SevenNet-0 (machine-learned potential) gives CoMo2Ru3 (P-6m2) a single-crystal elastic constant C11 of 287.8 GPa, a single-crystal elastic constant C12 of 304.9 GPa, a single-crystal elastic constant C13 of 207.1 GPa, a single-crystal elastic constant C33 of 343.2 GPa and a single-crystal elastic constant C44 of 16.10 GPa.
SevenNet-l3i5 (machine-learned potential) gives CoLaSb (I41md) (remark: doubtful: it relaxed to a cell whose proportions differ from the given one's by over 8%) a single-crystal elastic constant C11 of 88.80 GPa, a single-crystal elastic constant C12 of 48.32 GPa, a single-crystal elastic constant C13 of 59.79 GPa, a single-crystal elastic constant C33 of 104.9 GPa and a single-crystal elastic constant C44 of -20.15 GPa.
DFT-r2SCAN gives AgAuNa2S2 (P-6m2) (remark: doubtful: the cell is unstable against strain in DFT) a single-crystal elastic constant C11 of 14.62 GPa, a single-crystal elastic constant C12 of 179.0 GPa, a single-crystal elastic constant C13 of 17.83 GPa, a single-crystal elastic constant C33 of 37.08 GPa and a single-crystal elastic constant C44 of 10.71 GPa.
DFT-PBEsol gives BaF6Os (R-3m) a single-crystal elastic constant C11 of 76.08 GPa, a single-crystal elastic constant C12 of 46.81 GPa, a single-crystal elastic constant C13 of 39.28 GPa, a single-crystal elastic constant C33 of 94.75 GPa, a single-crystal elastic constant C44 of 6.41 GPa and a largest single-site spin moment (m_max) of 1.148 Bohr magnetons.
r2SCAN+D3(BJ) predicts that zinc-blende PbTe (remark: doubtful: the cell is unstable against strain in DFT) has a single-crystal elastic constant C11 of 31.57 GPa, a single-crystal elastic constant C12 of 30.69 GPa and a single-crystal elastic constant C44 of -7.64 GPa.
PET-OMAD-S (machine-learned potential) predicts that Ga2YZn (P4/nmm) has a single-crystal elastic constant C11 of 107.6 GPa, a single-crystal elastic constant C12 of 57.87 GPa, a single-crystal elastic constant C13 of 56.69 GPa, a single-crystal elastic constant C33 of 57.17 GPa and a single-crystal elastic constant C44 of -50.74 GPa.
PET-OMat-S+D3(BJ) (machine-learned potential) predicts that Na3SSe3V (R3m) has a single-crystal elastic constant C11 of 9.96 GPa, a single-crystal elastic constant C12 of 5.45 GPa, a single-crystal elastic constant C13 of 9.55 GPa, a single-crystal elastic constant C33 of 14.73 GPa and a single-crystal elastic constant C44 of 6.27 GPa.
DFT-PBEsol gives Fe2Mn5Ni7 (P4/mmm) (remark: doubtful: the cell is unstable against strain in DFT) a single-crystal elastic constant C11 of 182.7 GPa, a single-crystal elastic constant C12 of 212.3 GPa, a single-crystal elastic constant C13 of 148.8 GPa, a single-crystal elastic constant C33 of 248.0 GPa and a single-crystal elastic constant C44 of 111.5 GPa.
PET-OMat-S (machine-learned potential) predicts that Li3Nb4 (P6/mmm) (remark: doubtful: the cell is unstable against strain in DFT) has a single-crystal elastic constant C11 of 127.3 GPa, a single-crystal elastic constant C12 of 125.0 GPa, a single-crystal elastic constant C13 of 35.64 GPa, a single-crystal elastic constant C33 of 104.6 GPa and a single-crystal elastic constant C44 of -14.98 GPa.
SevenNet-l3i5 (machine-learned potential) predicts that IrLaNbO6 (P-31c) has a single-crystal elastic constant C11 of 174.8 GPa, a single-crystal elastic constant C12 of 129.2 GPa, a single-crystal elastic constant C13 of 112.3 GPa, a single-crystal elastic constant C33 of 168.0 GPa and a single-crystal elastic constant C44 of 4.57 GPa.
MACE-MPA-0 (machine-learned potential) gives Cu5In3Ni4 (P3m1) a single-crystal elastic constant C11 of 204.9 GPa, a single-crystal elastic constant C12 of 104.7 GPa, a single-crystal elastic constant C13 of 78.65 GPa, a single-crystal elastic constant C33 of 229.7 GPa and a single-crystal elastic constant C44 of 24.66 GPa.
MACE-MPA-0 (machine-learned potential) gives Pt (Im-3m) (remark: doubtful: the cell is unstable against strain in DFT) a single-crystal elastic constant C11 of 215.1 GPa, a single-crystal elastic constant C12 of 296.7 GPa and a single-crystal elastic constant C44 of 115.4 GPa.
DFT-r2SCAN gives Nb (Fm-3m) (remark: doubtful: the cell is unstable against strain in DFT) a single-crystal elastic constant C11 of -15.76 GPa, a single-crystal elastic constant C12 of 261.4 GPa and a single-crystal elastic constant C44 of -41.49 GPa.
PET-MAD-S 1.6 (machine-learned potential) gives Au2CuGa (Fm-3m) a single-crystal elastic constant C11 of 120.2 GPa, a single-crystal elastic constant C12 of 127.9 GPa and a single-crystal elastic constant C44 of 39.98 GPa.
DFT-HSE06 predicts that Mn4MoTi (F-43m) has a single-crystal elastic constant C11 of 225.3 GPa, a single-crystal elastic constant C12 of 313.9 GPa and a single-crystal elastic constant C44 of 99.20 GPa.
SevenNet-0 (machine-learned potential) gives Fe7Al (Fm-3m) (on the lattice of Ni7Al) a single-crystal elastic constant C11 of -3.88 GPa, a single-crystal elastic constant C12 of 0.96 GPa and a single-crystal elastic constant C44 of 125.3 GPa.
SevenNet-l3i5 (machine-learned potential) gives Ag3LaSb2 (P-3m1) a single-crystal elastic constant C11 of 82.85 GPa, a single-crystal elastic constant C12 of 58.42 GPa, a single-crystal elastic constant C13 of 51.00 GPa, a single-crystal elastic constant C33 of 80.44 GPa and a single-crystal elastic constant C44 of -2.09 GPa.
PET-MAD-S 1.6 (machine-learned potential) gives GaHgTe2 (I4/mcm) a single-crystal elastic constant C11 of 14.12 GPa, a single-crystal elastic constant C12 of 42.41 GPa, a single-crystal elastic constant C13 of 20.28 GPa, a single-crystal elastic constant C33 of 67.89 GPa and a single-crystal elastic constant C44 of -8.83 GPa.
DFT-PBEsol gives AuGaNiTi (F-43m) (remark: doubtful: the cell is unstable against strain in DFT) a single-crystal elastic constant C11 of 157.1 GPa, a single-crystal elastic constant C12 of 172.9 GPa and a single-crystal elastic constant C44 of 55.27 GPa.
PET-OMat-S (machine-learned potential) gives CoCu (P-3m1) a single-crystal elastic constant C11 of 287.0 GPa, a single-crystal elastic constant C12 of 118.7 GPa, a single-crystal elastic constant C13 of 82.54 GPa, a single-crystal elastic constant C33 of 350.7 GPa and a single-crystal elastic constant C44 of 33.87 GPa.
DFT-PBEsol predicts that BiAsS4 (I-4) (remark: doubtful: the cell is unstable against strain in DFT) has a single-crystal elastic constant C11 of 50.00 GPa, a single-crystal elastic constant C12 of 36.39 GPa, a single-crystal elastic constant C13 of 18.87 GPa, a single-crystal elastic constant C33 of 23.10 GPa, a single-crystal elastic constant C44 of 8.29 GPa and a Hill shear modulus of 9.47 GPa.
SevenNet-l3i5 (machine-learned potential) gives BiCrSe2 (R-3m) a single-crystal elastic constant C11 of 78.01 GPa, a single-crystal elastic constant C12 of 51.68 GPa, a single-crystal elastic constant C13 of 42.20 GPa, a single-crystal elastic constant C33 of 141.9 GPa, a single-crystal elastic constant C44 of -7.13 GPa and a highest Gamma-point phonon wavenumber of the calculated cell of 286.8 cm^-1.
MACE-MPA-0 (machine-learned potential) predicts that AlCoPtTa (F-43m) has a single-crystal elastic constant C11 of 172.0 GPa, a single-crystal elastic constant C12 of 252.8 GPa and a single-crystal elastic constant C44 of 20.94 GPa.
SevenNet-0 (machine-learned potential) gives Au4ScSn (F-43m) a single-crystal elastic constant C11 of 108.0 GPa, a single-crystal elastic constant C12 of 95.27 GPa and a single-crystal elastic constant C44 of -15.88 GPa.
DFT-r2SCAN predicts that AgCrNb2 (P4/mmm) (remark: doubtful: the cell is unstable against strain in DFT) has a single-crystal elastic constant C11 of 246.5 GPa, a single-crystal elastic constant C12 of 89.12 GPa, a single-crystal elastic constant C13 of 150.7 GPa, a single-crystal elastic constant C33 of 162.5 GPa and a single-crystal elastic constant C44 of -43.42 GPa.
PET-OMat-S (machine-learned potential) predicts that MnNi7 (Im-3m) (remark: doubtful: the cell is unstable against strain in DFT) has a single-crystal elastic constant C11 of 136.1 GPa, a single-crystal elastic constant C12 of 194.3 GPa and a single-crystal elastic constant C44 of 149.4 GPa.
PET-OMat-S (machine-learned potential) predicts that Ag2Ca3Sn (P4/mmm) has a single-crystal elastic constant C11 of 41.44 GPa, a single-crystal elastic constant C12 of 42.80 GPa, a single-crystal elastic constant C13 of 25.86 GPa, a single-crystal elastic constant C33 of 60.95 GPa and a single-crystal elastic constant C44 of 24.17 GPa.
DFT-HSE06 predicts that LaLiNiSi (F-43m) (remark: doubtful: the cell is unstable against strain in DFT) has a single-crystal elastic constant C11 of 165.3 GPa, a single-crystal elastic constant C12 of 48.12 GPa and a single-crystal elastic constant C44 of -13.99 GPa.
MACE-MPA-0 (machine-learned potential) gives FePd (Pm-3m) (remark: not the ground state) a single-crystal elastic constant C11 of 97.25 GPa, a single-crystal elastic constant C12 of 172.5 GPa and a single-crystal elastic constant C44 of 92.27 GPa.
DFT-r2SCAN gives F6SrW (R-3m) (remark: doubtful: the cell is unstable against strain in DFT) a single-crystal elastic constant C11 of 84.01 GPa, a single-crystal elastic constant C12 of 67.67 GPa, a single-crystal elastic constant C13 of 42.75 GPa, a single-crystal elastic constant C33 of 126.7 GPa and a single-crystal elastic constant C44 of -31.48 GPa.
DFT-PBEsol gives Cl6Na2SnZn (R3) (using the Na2CdSnCl6 cell parameters) a single-crystal elastic constant C11 of 34.35 GPa, a single-crystal elastic constant C12 of 18.28 GPa, a single-crystal elastic constant C13 of 13.42 GPa, a single-crystal elastic constant C33 of 27.82 GPa and a single-crystal elastic constant C44 of 2.79 GPa.
SevenNet-l3i5 (machine-learned potential) predicts that Fe5Ge3 (I4/mcm) has a single-crystal elastic constant C11 of 188.4 GPa, a single-crystal elastic constant C12 of 115.8 GPa, a single-crystal elastic constant C13 of 46.86 GPa, a single-crystal elastic constant C33 of 153.1 GPa and a single-crystal elastic constant C44 of 33.83 GPa.